First-principles data

Al (Fm3̄m), Sn solute substituting for Al at the edge dislocation with Burgers vector 1/2⟨110⟩, Burgers vector b = 1/2⟨110⟩, ξ = ⟨112⟩, glide on (111), linear defect density of 1 per 9.8 Å by DFT (PBEsol) => nearest-neighbor distance of Sn at the dislocation core 2.83 Å, Löwdin charge on Sn at the dislocation core 0.14 e, core-centre distance of the minimum-energy site 1.5 Å, excess Voronoi cell volume at its preferred segregation site in the solute-free core 7.4 %
CH₃CH₂I on Ru(0001) by rev-vdW-DF2 (remark: this method missed its lab check on binding energies) => free energy of adsorption with harmonic vibrational contributions at 200 °C and 10 Pa -0.22 eV, free energy of adsorption with harmonic vibrational contributions at 300 °C and 10 Pa 0.02 eV, free energy of adsorption with harmonic vibrational contributions at 400 °C and 10 Pa 0.26 eV
monoclinic HfO2 (P21/c), As on O's site, on the 4e site with 3 Hf + 1 O neighbours at a mean 2.19 Å by hybrid DFT (HSE06) (remark: a further charge may be stable; not checked against measurements) => highest stable defect charge state 5 e, lowest stable charge state -1 e
gas-phase reaction SiH3(NiPr2) + NH3 → SiH3(NH2) + HNiPr2 by ωB97M-V//PBE0-D3(BJ) (remark: not checked against measurements) => ΔrH(298 K) -6.1 kJ/mol, free energy change ΔG for the reaction at 298 K, 1 bar -14 kJ/mol, free energy change ΔG for the reaction at 500 K, 1 bar -20 kJ/mol, free energy change ΔG for the reaction at 700 K, 1 bar -26 kJ/mol
t-phase Hf₀.₅Zr₀.₅O₂ (P42/nmc) with 6.25% Gd (cation-site basis) and 1.56% compensating O vacancies (O-site basis), in-plane lattice fixed to the polar phase's (111) plane at -1% biaxial strain, most stable orientation of this phase, one Hf₁₅Zr₁₅Gd₂O₆₃ special quasirandom structure by r2SCAN+rVV10 (remark: not checked against measurements) => min(apc, bpc, cpc) 5.092 Å, second-longest pseudocubic lattice parameter 5.115 Å, longest cell edge in the pseudocubic setting 5.159 Å
(2,4-dimethylpentadienyl)(ethylcyclopentadienyl)ruthenium adsorbed on bare Co(0001), coverage 0.68 per nm², reacted: split into RuC14H19 (on Co) and H (on Co), 1 Ru-C and 1 C-H bonds opened by r2SCAN+rVV10 (remark: this method missed its lab check; other products may be lower) => reactive chemisorption energy, gas-phase reference (negative = exothermic) -2.45 eV
substitutional Cl at the O site in a-InGaZnO with In:Ga:Zn = 1:4:1, charge +1, as a chloride ion, with Cl bonded to Ga at 2.34 Å, Ga at 2.49 Å, In at 2.73 Å by DFT (r2SCAN) (remark: a learned potential made the glass) => wavenumber of the highest harmonic normal mode of the defect in a frozen host 290 cm-1, Bader charge on that Cl atom -0.67 e
Ti(cyclo[CCHCHCHCH])Cp adsorbed on Si-terminated TiSi(210) (axes b < c < a) by rev-vdW-DF2 => d(Ti_ads–Si_surf), shortest 2.46 Å, minimum Ti(ads)-Ti(surf) bond distance 3.15 Å, d(C_ads–Si_surf), shortest 1.98 Å, d(C_ads–Ti_surf), shortest 2.31 Å, longest intra-adsorbate Ti-C bond length 2.35 Å, longest C–C bond in the adsorbed species 1.46 Å